Simulation summary

Compound, Symmetry, Functional, Remark, Magnetization M [Bohr magnetons per atom]
B4FeV2, Immm, DFT (PBE), -, 0.00
CaSO4, I41/a, r2SCAN meta-GGA, -, 0.00
NSc2TiZn, P4/mmm, r2SCAN meta-GGA, -, 0.00
LiNi2O4, P4122, r2SCAN+U, -, 0.14
P7Ti4, Pm, r2SCAN meta-GGA, -, 0.00
ClF3O, I-4, r2SCAN+rVV10, -, 0.00
CrF6Na2, P42/mnm, r2SCAN meta-GGA, the magnetic order is undecided, 0.22
CaMg4NdSb4, P-3m1, r2SCAN+rVV10, 4f moments left out, 0.00
Mg3Te10Zn7, P-4m2, r2SCAN meta-GGA, -, 0.00
MgN2Zr, I-42d, r2SCAN meta-GGA, -, 0.00
BO3Y, R-3c, r2SCAN meta-GGA, -, 0.00
AgCaGdS3, C2/c, r2SCAN+rVV10, -, 0.00